{"formula": "BaLaCuS3", "sg": "Pnma", "xc": "r2SCAN+rVV10", "ρ [g cm⁻³]": 5.15, "decomposition energy (negative if stable) [meV atom⁻¹]": -57, "E_coh per atom [eV atom⁻¹]": 5.32}
{"formula": "ScPd5Sn", "sg": "P4/mmm", "xc": "DFT (r2SCAN)", "ρ [g cm⁻³]": 9.65, "decomposition energy (negative if stable) [meV atom⁻¹]": 11, "E_coh per atom [eV atom⁻¹]": 4.68, "D(EF) [per eV per atom]": 0.21}
{"formula": "Nb8Rh23Ir", "sg": "P4/mmm", "xc": "DFT (r2SCAN)", "ρ [g cm⁻³]": 11.85, "decomposition energy (negative if stable) [meV atom⁻¹]": 6, "E_coh per atom [eV atom⁻¹]": 6.32, "D(EF) [per eV per atom]": 0.53}
{"formula": "Mg2Cd2Te3Se", "sg": "C2", "xc": "r2SCAN+rVV10", "ρ [g cm⁻³]": 4.73, "decomposition energy (negative if stable) [meV atom⁻¹]": 41, "E_coh per atom [eV atom⁻¹]": 2.89}
{"formula": "K", "sg": "Im-3m", "xc": "DFT (r2SCAN)", "ρ [g cm⁻³]": 0.85, "E_coh per atom [eV atom⁻¹]": 0.85, "D(EF) [per eV per atom]": 0.723, "measured": "density = 860 kg/m³ (at STP), cohesive energy = 90 kJ/mol (sublimation energy)"}
{"formula": "Y7InCr8Te8O48", "sg": "P-1", "xc": "r2SCAN+U", "ρ [g cm⁻³]": 5.57, "decomposition energy (negative if stable) [meV atom⁻¹]": 3}
{"formula": "Nb2CP MAX phase", "case": "spin polarization neglected", "xc": "DFT (r2SCAN)", "ρ [g cm⁻³]": 6.96, "E_coh per atom [eV atom⁻¹]": 6.85, "D(EF) [per eV per atom]": 0.328, "measured": "Nb2CP (P63/mmc): density = 7.09 g/cm³ (theoretical density from lattice parameters)"}
{"formula": "Ag2BeSnS4", "sg": "I-42m", "xc": "DFT (r2SCAN)", "ρ [g cm⁻³]": 4.63, "decomposition energy (negative if stable) [meV atom⁻¹]": 36, "E_coh per atom [eV atom⁻¹]": 3.57}